Computed values

amorphous Ta65Al27Zr8 oxide; r²SCAN with HSE06's shift (remark: a learned potential made the glass); calculated Tauc gap energy ET: 4.82 eV; refractive index (633 nm): 1.973
amorphous Ti63Zn22Nb15 oxide; r²SCAN with HSE06's shift (remark: a learned potential made the glass); calculated Tauc gap energy ET: 4.07 eV; refractive index (633 nm): 2.310
non-crystalline Al0.49Si0.26Ti0.13Hf0.12Ox; r²SCAN with HSE06's shift (remark: a learned potential made the glass); calculated Tauc gap energy ET: 4.25 eV; refractive index (633 nm): 1.763
amorphous Pb31Si21La19Te29 oxide; r²SCAN with HSE06's shift (remark: a learned potential made the glass); calculated Tauc gap energy ET: 3.79 eV; refractive index (633 nm): 2.027